Calculated properties

## O_i near the a-Al2O3/a-InGaZnO4 interface, 0.5 Å into the amorphous InGaZnO4 from interface 2, bonded to 1 O + 1 Zn at charge +2, bonded to 1 Al + 2 In + 1 Zn at charge -2
HSE results
remark: one site in one model; a metastable level; this method missed its lab check
transition level above valence band of amorphous InGaZnO4 (+1/0): 1.61 eV
transition level below conduction band of amorphous InGaZnO4 (+1/0): 1.01 eV
transition level above valence band of amorphous Al2O3 (+1/0): 1.48 eV
transition level below conduction band of amorphous Al2O3 (+1/0): 3.95 eV

## V_O–N complex near the a-SiO2/a-InGaZnO4 interface, 5.6 Å into the amorphous SiO2 from interface 1
HSE results
remark: one site in one model; one charge is only metastable; this method missed its lab check
transition level above valence band of amorphous InGaZnO4 (0/-1): 2.86 eV

## In_Hf point defect close to the interface of amorphous HfO2 on amorphous InGaZnO4, 2.1 Å into the amorphous HfO2 from interface 1, at a site bonded to 7 O
HISS results
remark: one site in one model; a metastable level in HSE06; the same calculation in HSE06 missed its lab check
transition level above valence band of amorphous InGaZnO4 (0/-1): 1.74 eV